Formula	Space group	Functional	Remark	Formation energy referenced to the R3m phases of FeCo₂Ni₂ and FeCo₂Pd₂ [meV atom⁻¹]
Fe₃Co₆Ni₄Pd₂	Cm, monoclinic	r²SCAN	doubtful: it includes the strain energy of another functional's geometry	16.04